Computed values

Calculations on delafossite AuAlO2 in R-3m, rhombohedral (temperature: 300) with DFT (r2SCAN) yield a lattice thermal conductivity in its best direction at 300 K by the Boltzmann equation in r2SCAN of 40.39 W/(m K), a mean lattice thermal conductivity with one isotope of each element at 300 K by the Boltzmann equation in r2SCAN of 38.80 W/(m K), a share of the heat-carrying phonons' scattering that is by four-phonon collisions at 300 K by the Boltzmann equation in r2SCAN of 11.7 %, a free path beyond which half of the heat is carried at 300 K by the Boltzmann equation in r2SCAN of 48.0 nm, a lattice thermal conductivity along a at 300 K by the Boltzmann equation in r2SCAN of 40.39 W/(m K) and a lattice thermal conductivity along b at 300 K by the Boltzmann equation in r2SCAN of 40.39 W/(m K).
With r2SCAN+rVV10, we obtain for CsSbTeSe3 in P-1, triclinic (temperature: 300) a lattice thermal conductivity in its best direction at 300 K by the Boltzmann equation in r2SCAN of 0.47 W/(m K), a mean lattice thermal conductivity with one isotope of each element at 300 K by the Boltzmann equation in r2SCAN of 0.41 W/(m K), a share of the heat-carrying phonons' scattering that is by four-phonon collisions at 300 K by the Boltzmann equation in r2SCAN of 13.4 %, a free path beyond which half of the heat is carried at 300 K by the Boltzmann equation in r2SCAN of 4.3 nm, a lattice thermal conductivity along a at 300 K by the Boltzmann equation in r2SCAN of 0.45 W/(m K) and a lattice thermal conductivity along b at 300 K by the Boltzmann equation in r2SCAN of 0.36 W/(m K).
With DFT (r2SCAN), we obtain for GdYAl2O6 in Pmn21, orthorhombic (temperature: 300) (remark: without scattering by spins) a lattice thermal conductivity in its best direction at 300 K by the Boltzmann equation in r2SCAN of 9.44 W/(m K), a mean lattice thermal conductivity with one isotope of each element at 300 K by the Boltzmann equation in r2SCAN of 8.86 W/(m K), a lattice thermal conductivity along a at 300 K by the Boltzmann equation in r2SCAN of 9.44 W/(m K), a lattice thermal conductivity along b at 300 K by the Boltzmann equation in r2SCAN of 7.62 W/(m K) and a lattice thermal conductivity along c at 300 K by the Boltzmann equation in r2SCAN of 9.32 W/(m K).
Calculations on TaBO4 in I41/amd (temperature: 300) with DFT (r2SCAN) yield a lattice thermal conductivity in its best direction at 300 K by the Boltzmann equation in r2SCAN of 52.10 W/(m K), a mean lattice thermal conductivity with one isotope of each element at 300 K by the Boltzmann equation in r2SCAN of 46.30 W/(m K), a share of the heat-carrying phonons' scattering that is by four-phonon collisions at 300 K by the Boltzmann equation in r2SCAN of 2.2 %, a free path beyond which half of the heat is carried at 300 K by the Boltzmann equation in r2SCAN of 190.8 nm, a lattice thermal conductivity along a at 300 K by the Boltzmann equation in r2SCAN of 43.16 W/(m K) and a lattice thermal conductivity along b at 300 K by the Boltzmann equation in r2SCAN of 43.16 W/(m K).
Calculations on LaNiBi in F-43m, cubic (temperature: 300) with DFT (r2SCAN) yield a lattice thermal conductivity in its best direction at 300 K by the Boltzmann equation in r2SCAN of 3.40 W/(m K), a mean lattice thermal conductivity with one isotope of each element at 300 K by the Boltzmann equation in r2SCAN of 3.42 W/(m K), a share of the heat-carrying phonons' scattering that is by four-phonon collisions at 300 K by the Boltzmann equation in r2SCAN of 21.6 %, a free path beyond which half of the heat is carried at 300 K by the Boltzmann equation in r2SCAN of 11.6 nm, a lattice thermal conductivity along a at 300 K by the Boltzmann equation in r2SCAN of 3.40 W/(m K) and a lattice thermal conductivity along b at 300 K by the Boltzmann equation in r2SCAN of 3.40 W/(m K).
With DFT (r2SCAN), we obtain for YRhN2 in R-3m, rhombohedral (temperature: 300) a lattice thermal conductivity in its best direction at 300 K by the Boltzmann equation in r2SCAN of 58.92 W/(m K), a mean lattice thermal conductivity with one isotope of each element at 300 K by the Boltzmann equation in r2SCAN of 49.40 W/(m K), a share of the heat-carrying phonons' scattering that is by four-phonon collisions at 300 K by the Boltzmann equation in r2SCAN of 7.9 %, a free path beyond which half of the heat is carried at 300 K by the Boltzmann equation in r2SCAN of 67.5 nm, a lattice thermal conductivity along a at 300 K by the Boltzmann equation in r2SCAN of 58.92 W/(m K) and a lattice thermal conductivity along b at 300 K by the Boltzmann equation in r2SCAN of 58.92 W/(m K).
Calculations on Rb2MgHgCdTe4 in I222 (temperature: 300) with r2SCAN+rVV10 yield a lattice thermal conductivity in its best direction at 300 K by the Boltzmann equation in r2SCAN of 0.38 W/(m K), a mean lattice thermal conductivity with one isotope of each element at 300 K by the Boltzmann equation in r2SCAN of 0.35 W/(m K), a share of the heat-carrying phonons' scattering that is by four-phonon collisions at 300 K by the Boltzmann equation in r2SCAN of 13.7 %, a free path beyond which half of the heat is carried at 300 K by the Boltzmann equation in r2SCAN of 15.7 nm, a lattice thermal conductivity along a at 300 K by the Boltzmann equation in r2SCAN of 0.36 W/(m K) and a lattice thermal conductivity along b at 300 K by the Boltzmann equation in r2SCAN of 0.38 W/(m K).
With r2SCAN+rVV10, we obtain for zinc-blende GaSb in F-43m (temperature: 300) a lattice thermal conductivity in its best direction at 300 K by the Boltzmann equation in r2SCAN of 37.87 W/(m K), a mean lattice thermal conductivity with one isotope of each element at 300 K by the Boltzmann equation in r2SCAN of 38.84 W/(m K), a share of the heat-carrying phonons' scattering that is by four-phonon collisions at 300 K by the Boltzmann equation in r2SCAN of 21.9 %, a free path beyond which half of the heat is carried at 300 K by the Boltzmann equation in r2SCAN of 450.5 nm, a lattice thermal conductivity along a at 300 K by the Boltzmann equation in r2SCAN of 37.87 W/(m K) and a lattice thermal conductivity along b at 300 K by the Boltzmann equation in r2SCAN of 37.87 W/(m K). In the lab, it shows a thermal conductivity of 33 W/(m K) (zincblende, 298 K).
Calculations on Ca2V2O7 in P-1, triclinic with DFT (r2SCAN) yield a lattice thermal conductivity in its best direction at 300 K by the Boltzmann equation in r2SCAN of 3.15 W/(m K).
With DFT (r2SCAN), we obtain for ZnO in F-43m, cubic (temperature: 300) a lattice thermal conductivity in its best direction at 300 K by the Boltzmann equation in r2SCAN of 53.00 W/(m K), a mean lattice thermal conductivity with one isotope of each element at 300 K by the Boltzmann equation in r2SCAN of 59.53 W/(m K), a share of the heat-carrying phonons' scattering that is by four-phonon collisions at 300 K by the Boltzmann equation in r2SCAN of 13.8 %, a free path beyond which half of the heat is carried at 300 K by the Boltzmann equation in r2SCAN of 122.4 nm, a lattice thermal conductivity along a at 300 K by the Boltzmann equation in r2SCAN of 53.00 W/(m K) and a lattice thermal conductivity along b at 300 K by the Boltzmann equation in r2SCAN of 53.00 W/(m K). Measurements on ZnO (wurtzite, P63mc) find a thermal conductivity of 60 W/(m K) (in the basal plane).
Calculations on ScCuZnP2 in P3m1, trigonal (temperature: 300) with DFT (r2SCAN) (remark: without scattering by electrons) yield a lattice thermal conductivity in its best direction at 300 K by the Boltzmann equation in r2SCAN of 5.35 W/(m K), a mean lattice thermal conductivity with one isotope of each element at 300 K by the Boltzmann equation in r2SCAN of 4.65 W/(m K), a lattice thermal conductivity along a at 300 K by the Boltzmann equation in r2SCAN of 5.35 W/(m K), a lattice thermal conductivity along b at 300 K by the Boltzmann equation in r2SCAN of 5.35 W/(m K) and a lattice thermal conductivity along c at 300 K by the Boltzmann equation in r2SCAN of 3.08 W/(m K).
Calculations on Zn2PtO4 in P2/c with DFT (r2SCAN) yield a lattice thermal conductivity in its best direction at 300 K by the Boltzmann equation in r2SCAN of 21.09 W/(m K).